When BaC6 (space group P63/mmc) is calculated with r2SCAN meta-GGA, the d_NN(C–C) is 1.44 Å and the shortest Ba–C distance is 3.02 Å.
When 2H-copper indium oxide (space group P63/mmc) is calculated with r2SCAN meta-GGA, the In NQCC (absolute value) is 145 MHz, the position of the highest-frequency peak in the indium NQR spectrum is 24.2 MHz, the principal component of the electric field gradient at the oxygen site is 1.51 ×10²¹ V/m², the asymmetry parameter of the electric field gradient at O is 0.00, the O NQCC (absolute value) is 0.937 MHz and the position of the highest-frequency peak in the oxygen NQR spectrum is 0.281 MHz.
We ran r2SCAN meta-GGA on HfZrAs2 (space group P63mc) and found that its elastic stiffness C11 is 190 GPa, its elastic stiffness C12 is 91.1 GPa, its elastic stiffness C13 is 99.0 GPa, its elastic stiffness C33 is 220 GPa and its elastic stiffness C44 is 118 GPa.
We ran r2SCAN+rVV10 on C14H19BO4 (space group P21) and found that its oxygen 2p occupation number per atom is 4.5 and its O 2p-band center vs. VBM (occupied states) is -3.05 eV.